## Fe5Ga (space group C2/m, #12)
PBEsol+SOC results
net magnetic moment: 1.88 μB per atom

## AgAl3P2Se2 (space group P-4m2, #115)
DFT (LDA) results
formation energy: -0.57 eV per atom

## MgZn2SSe2 (space group Imm2, #44)
HISS results
calculated band gap: 3.33 eV

## ordered AlP0.2Sb0.8 (space group I-4, #82), -2.4% biaxial strain in the (001) plane
DFT-PBEsol results
lowest optical phonon at the zone centre (negative if imaginary): 77.33 cm⁻¹
mean lattice thermal conductivity at 300 K: 21.86 W/(m K)
lattice thermal conductivity across the c axis at 300 K: 21.20 W/(m K)
lattice thermal conductivity along the c axis at 300 K: 23.19 W/(m K)
mean lattice thermal conductivity at 300 K with a single isotope of each element: 22.11 W/(m K)

## CdGa4P4Se (space group R3m, #160)
DFT-r2SCAN results
lattice constant a: 3.906 Å
lattice constant c: 49.15 Å
density: 4.559 g/cm³
mean distance to the nearest neighbour: 2.391 Å
shortest distance from P to its first shell of neighbours: 2.373 Å
longest distance from P to its first shell of neighbours: 2.493 Å

## BaSI (space group C2/m)
evGW@r²SCAN results
calculated band gap: 3.84 eV

## GeSiC (space group Imm2, #44), +3% uniaxial strain along [100], other dimensions held
vdW-DF3-opt2 results
density of states within about 0.2 eV of the Fermi level: 0.040 states/eV per atom
energy relative to the unstrained cell: 9.925 meV/atom
uniaxial stress, positive in tension: 7.413 GPa

## zincblende aluminum phosphide, +3.6% uniaxial strain along [111]
r²SCAN+D3(BJ)-ATM results
volume: 20.8 Å³ per atom

## GaSc3N3As (space group P3m1, #156)
HSE12s results
calculated band gap: 0.22 eV

## MoAs2 (space group C2/m), -1.6% biaxial strain in the (001) plane
DFT-PBEsol results
calculated band gap: 0.00 eV
lab value: unstrained MoAs2 (C2/m): band gap = 0 eV (a metal, no gap)

## magnesite (magnesium carbonate)
DD-r²SCANH results
calculated smallest direct gap: 9.908 eV

## BaCa2SeO6 (space group R-3, #148), +1% biaxial strain in the (0001) plane
DFT-PBEsol results
static dielectric constant: 14.3

## Cu2Co2PtNi (space group P4/mmm, #123), +1% biaxial strain in the (001) plane, other dimensions held
DFT (LDA) results
density of states within about 0.2 eV of the Fermi level: 1.243 states/eV per atom
spin polarisation near the Fermi level: -67.95 %
largest spin moment on one atom: 1.687 μB

## ScZrSnN (space group P-6m2, #187), on the lattice of ScTiSnN
DFT-r2SCAN results
density of states within about 0.2 eV of the Fermi level: 0.291 states/eV per atom

## ordered SiSe1.5S0.5 (space group P21, #4)
MACE-MPA-0+D3(BJ) (machine-learned potential) results
volume: 25.5 Å³ per atom

## BAl3Sb4 (space group R3m, #160)
DFT-PBEsol results
density of states within about 0.2 eV of the Fermi level: 0.036 states/eV per atom